compound  system  functional  remark  result
amorphous In-Ga-Zn oxide (In:Ga:Zn = 2:1:3)  Zn atom (bonded to 4 O; 3.68 Å from the defect) at an O vacancy (charge 0; the missing O was bonded to 3 In and 1 Zn; nearest metals In at 2.2 Å, In at 2.3 Å, Zn at 2.4 Å, Zn at 3.2 Å and Zn at 3.2 Å)  r2SCAN  not checked against measurements; a learned potential made the glass; it may ionize in a larger cell; includes a lasting rearrangement of the glass; with the core hole its sign may differ  initial-state ΔBE(Zn 1s) vs. the Zn mean in the defect-free film -0.45 eV; Zn 1s binding energy shift without final-state effects, relative to the same atom in the absence of the defect -0.53 eV
a-InGaZnO (In:Ga:Zn = 5:1:6)  In atom (bonded to 6 O; 2.67 Å from the defect) at interstitial H (charge +1; as a hydroxyl; nearest metals In at 2.4 Å, Zn at 2.5 Å, In at 2.6 Å, In at 2.7 Å and In at 3.0 Å)  LAK on r2SCAN geometries  such values missed their lab check, which had only other elements; a learned potential made the glass  ¹¹⁵In NMR quadrupolar coupling parameter C_Q 236 MHz
diamond (C)  Al(C)-Mg(C) associate, energetically preferred configuration in each charge state  HSE06  -  change in charged-state formation energy at EF = VBM, q = -1, hydrostatic ΔV/V = -1.5% 732 meV; change in charged-state formation energy at EF = VBM, q = -1, hydrostatic ΔV/V = +1.5% -721 meV; ΔEf at -2% biaxial strain in the (001) plane, lowest-energy defect orientation, q = -1, EF = E_VBM 1571 meV; ΔEf at +2% biaxial strain in the (001) plane, lowest-energy defect orientation, q = -1, EF = E_VBM -1950 meV; ΔE_form (-1% strain, uniaxial stress ∥ [110], q = -1, EF at VBM, most stable orientation) 201 meV; ΔE_form (+1% strain, uniaxial stress ∥ [110], q = -1, EF at VBM, most stable orientation) -648 meV
Si–C bond cleavage by aqueous HF2⁻ in the low-k organosilicate cluster model Si(OH)3-CH3  1 further explicit water, etchant at 1 mol/L, associative path  DLPNO-CCSD(T)/CBS//B3LYP-D4 plus ωB97M-V/SMD solvation  this method missed its lab check; the change with temperature is unreliable; B3LYP-D4 and ωB97M-V disagree, so the saddle may be misplaced; with so few waters the barrier may be far off  log10 of the per-bond transition state theory rate in s⁻¹ at 80 °C in 1 M etchant -11.1
(111) CdF2  reaction Cd* + F* + SiH4(g) → CdH* + SiH3F(g) at a top Cd atom (originally bonded to 7 F), 1.50 nm² surface cell  HSE06-D3(BJ)//r2SCAN+rVV10  not checked against measurements; a state may be metastable  energy change on ligand uptake 0.22 eV
a-In-Ga-O (cation ratio In:Ga = 1:5)  O atom (bonded to 3 Ga; 2.73 Å from the defect) at an O vacancy (charge +2; the missing O was bonded to 3 Ga; nearest metals Ga at 2.2 Å, Ga at 2.3 Å, Ga at 2.3 Å, Ga at 3.4 Å and In at 3.4 Å)  r2SCAN  not checked against measurements; a learned potential made the glass; without the cell's charged background, about 0.2 eV higher per unit of positive charge; with the core hole its sign may differ  initial-state ΔBE(O 1s) vs. the O mean in the defect-free film 0.74 eV; O 1s binding energy shift without final-state effects, relative to the same atom in the absence of the defect 0.60 eV
gaseous Si(nBu)Cl3  name: butyltrichlorosilane  G0W0@ωB97X-D3(BJ)//ωB97X-D3(BJ)  -  binding energy of the occupied level numbered 13 from the HOMO, degenerate sets counted once 16.6 eV; binding energy of the occupied level numbered 14 from the HOMO, degenerate sets counted once 17.5 eV; binding energy of the occupied level numbered 15 from the HOMO, degenerate sets counted once 19.8 eV
Ga dangling bond (backed by three N) after F addition, near the interface of Si3N4 on the polar faces of GaN  0.6 Å from the Si3N4/Ga-face GaN(0001) interface (interface 1), on the GaN side  TASK  one site in one model; a metastable level in HSE06; the glass itself may hold the carrier; a lower structure may be missing; the passivant also bonds to other atoms; the carrier is trapped on other atoms nearby; the same calculation in HSE06 missed its lab check  +1/0 CTL relative to the GaN VBM 0.18 eV